DFT results

1. baddeleyite-type HfO2, La–Ta complex (La_Hf–Ta_Hf), charge -1, spin 1/2, about C1 symmetry, nucleus: Hf with 7 O at 2.05 to 2.23 Å, 3.39 Å from the atom with the most spin: HSE06 (remark: hardly checked against measurements for such a metal; the isotropic part lacks core polarization) isotropic ¹⁷⁷Hf hyperfine coupling a 21.5 MHz, axial ¹⁷⁷Hf hyperfine coupling b (A∥ = a + 2b) -0.40 MHz
2. ordered Hf0.5Zr0.5O2 (Pc), Al–Ga complex (Al_Zr–Ga_Hf), polar orthorhombic phase, Hf and Zr in alternate (001) planes, charge -1, spin 1/2, about C1 symmetry, nucleus: Hf with 7 O at 2.02 to 2.27 Å, 3.23 Å from the atom with the most spin: r²SCAN on HSE06 geometries (remark: this charge is never the stable one; the isotropic part lacks core polarization) isotropic ¹⁷⁷Hf hyperfine coupling a -1.46 MHz, axial ¹⁷⁷Hf hyperfine coupling b (A∥ = a + 2b) -0.04 MHz